DFT results

r²SCAN+rVV10 predicts that Ag2CdSiTe3Se (space group Cm) has a 1D u_rms(Ag) at 0 K of 0.056 angstrom, a 1D u_rms(Cd) at 0 K of 0.050 angstrom, a 1D u_rms(Si) at 0 K of 0.051 angstrom, a 1D u_rms(Te) at 0 K of 0.044 angstrom and a 1D u_rms(Se) at 0 K of 0.047 angstrom.
r²SCAN shifted to the HSE06 gap gives silver iridium fluoride (AgIrF7) (space group Pnma, no. 62) an α_direct at λ = 589 nm of 36 per μm.